Computed values

orthorhombic InHSeS (Cmc2$_1$) was studied in HSE06, where its theoretical least direct gap equals 2.23 eV.
Within r²SCAN, orthorhombic potassium thallium telluride (KTlTe$_3$) (Imm2) is found to have a net moment of 0.00 μB per atom.
Within r²SCAN, monoclinic calcium zirconium selenide (CaZr$_2$Se$_4$) (P2/m) is found to have a volume of 24.9 Å³ per atom.
Within r²SCAN+rVV10, tetragonal K$_2$NaPO$_4$ (I$\bar{4}$2m) is found to have an energy of formation of -2.30 eV per atom.